{"compound": "an O vacancy with added N near the interface of amorphous Al2O3 on amorphous InGaZnO4", "system": "1.6 Å into the amorphous InGaZnO4 from interface 2", "method": "r²SCAN", "remark": "one site in one model; not checked against measurements", "nitrogen binding energy (positive when bound, relative to the free atom) for a charge-conserving reaction at q = 0 [eV]": 3.79}
{"compound": "the gas-phase ion-pair formation e⁻ + MoMe6 → MoMe5⁺ (rearranged) + CH3⁻ + e⁻", "method": "ωB97M-V//ωB97X-D3(BJ)", "remark": "not checked against measurements", "0 K thermochemical threshold energy [eV]": 7.29}
{"compound": "isolated system of one neutral magnesium atom and one neutral cadmium atom", "system": "lowest state found, positive when the dipole vector (− to +) points toward Cd", "method": "scalar-relativistic r²SCAN", "net electric dipole at a pair distance of 3 Å [D]": -0.10}
{"compound": "amorphous In-Ga-Zn oxide (In:Ga:Zn = 4:2:3)", "system": "O atom (bonded to 2 In, 1 Ga and 1 Zn at 1.87 to 2.22 Å), defect-free, quenched sample 3", "method": "r²SCAN", "remark": "such values missed their lab check; a learned potential made the glass", "¹⁷O C_Q [MHz]": 2.88, "quadrupole asymmetry parameter η": 0.77}